We ran PBE on B2Ir3Pt3Ta2 (P4mm, No. 99) and found that its mean density of states in a window of roughly ±0.2 eV centred on EF is 0.363 states/eV per atom.